Compound	Space group	System	Method	Remark	Result
NbVO4	P21/c	-	r²SCAN+U	-	bulk modulus 219 GPa
Y3Sb2Te	P-3m1	-	the Boltzmann equation for a metal (on r²SCAN's electron-phonon coupling, with PBEsol's spin-orbit correction)	-	mean free path of electrons at 300 K in r2SCAN, with any correction for spin-orbit coupling 12.1 nm; phonon-limited resistivity at 300 K in r2SCAN, with any correction for spin-orbit coupling 22.60 μΩ cm; resistivity at 300 K of a square wire 8 nm wide in r2SCAN, with any correction for spin-orbit coupling 52.8 μΩ cm; Drude lifetime of the electrons at 300 K in r2SCAN, with any correction for spin-orbit coupling 15.9 fs; ratio of the highest to the lowest resistivity by direction in r2SCAN, with any correction for spin-orbit coupling 1.26; phonon-limited resistivity at 300 K along the best direction in r2SCAN, with any correction for spin-orbit coupling 21.02 μΩ cm
MgHfO3	R3c	-	Boltzmann equation in r²SCAN	-	share of the lattice thermal conductivity that is tunnelling between modes at 300 K by the Boltzmann equation in r2SCAN 2.29 %; ratio of the best direction's lattice thermal conductivity to the worst's at 300 K by the Boltzmann equation in r2SCAN 1.19; lattice thermal conductivity in its worst direction at 300 K by the Boltzmann equation in r2SCAN 11.36 W/(m K); mean width of the phonons, as a share of their frequency, at 300 K by the Boltzmann equation in r2SCAN 1.33 %; mean lattice thermal conductivity in r2SCAN at 300 K 12.08 W/(m K)
cubic Cs2AgSbBr6	-	-	r²SCAN+rVV10	-	volume 34 Å³/atom
tin selenide (Sn5Se7)	C2/m	-	r²SCAN	-	bulk modulus 28 GPa
calcium magnesium telluride (Ca3MgTe4)	R-3m	(01-18) surface	r²SCAN	-	ionization energy 5.0 eV
calcium zinc sulfide (Ca3ZnS4)	P-43m	-	r²SCAN	-	bulk modulus 48 GPa
AgCuZnSiTe4 (001) surface	I-4	-	r²SCAN	may be polar	surface energy 0.8 J/m2
iridium boride (Ir2B)	P63/mmc	-	r²SCAN, intrinsic part, bands filled at 300 K	-	spin Hall conductivity in r2SCAN with the spin along its own flow 243 ħ/e S/cm; spin Hall conductivity in r2SCAN 16 ħ/e S/cm
cadmium uranium oxide (CdUO4)	R-3m	-	r²SCAN	-	formation energy -2.6 eV/atom
silver copper iron oxide (Ag2CuFeO4)	C2/m	-	r²SCAN+U	-	net magnetic moment 0.1 μB/atom
zirconium palladium oxide (Zr4Pd2O)	Fd-3m	-	PBEsol	-	bulk modulus 163 GPa
HfSe5	Cmcm	-	Meep, on r²SCAN	-	wire-grid extinction ratio at 365 nm 13.4 dB; wire-grid transmittance at 365 nm 69 %
Chevrel phase CaMo6Se8	-	-	r²SCAN+rVV10	-	net magnetic moment 0.0 μB/atom
LaNiC2	Amm2	(111) surface, no spin	r²SCAN	-	surface energy 1.2 J/m2
barium niobium oxide (Ba4Nb2O9)	P63/m	-	HSE06	-	calculated band gap 5.2 eV